LAK ΔSCF on r2SCAN geometries run on a-In-Zn-O (cation ratio In:Zn = 1:3), metal atom (of those within 4 Å) whose 1s level changes most at an O vacancy (charge +2) (remark: not checked against measurements; a learned potential made the glass; some sites include a lasting rearrangement of the glass) finished: dispersion (1 s.d.) of zinc 2p core-level shifts among the 31 such sites occupied by zinc = 0.26 eV